We ran MACE-MPA-0 (machine-learned potential) on Ag2HfWS6 [R3] and found that its formation energy per atom is -0.49 eV per atom.

When WZrS<sub>2</sub>Te<sub>2</sub> [No. 6] is calculated with PBE+D3(BJ), the formation energy per atom is -0.78 eV per atom.

When Ba<sub>2</sub>TiSnO<sub>6</sub> [No. 123] is calculated with r²SCAN, the formation energy per atom is -2.98 eV per atom.

When AuGaSe<sub>2</sub> [No. 129] is calculated with PBEsol (remark: doubtful: it includes the strain energy of another functional's geometry), the formation energy per atom is -0.18 eV per atom.

When Hf2Zr3C5 [R-3m] is calculated with PBEsol, the formation energy per atom is -0.97 eV per atom.

When Y<sub>3</sub>Mn<sub>3</sub>Ga [No. 63] is calculated with PBE, the formation energy per atom is -0.04 eV per atom.

We ran r²SCAN+rVV10 on Re₂S₃Se [P3m1, no. 156] and found that its formation energy per atom is -0.33 eV per atom.

When ordered Sn<sub>0.2</sub>Si<sub>0.3</sub>Ge<sub>0.5</sub> [No. 119] is calculated with PBEsol, the formation energy per atom is 0.06 eV per atom.